Q: What does r2SCAN with semicore states give for an O atom (bonded to 1 In, 1 Ga and 2 Zn at 1.88 to 2.39 Å) in non-crystalline InGaZnO4 formed by cooling at 270 kelvin per picosecond (defect-free, quenched sample 5) (remark: such values missed their lab check; a learned potential made the glass)?
A: The quadrupole coupling C_Q of ¹⁷O is -1.12 MHz.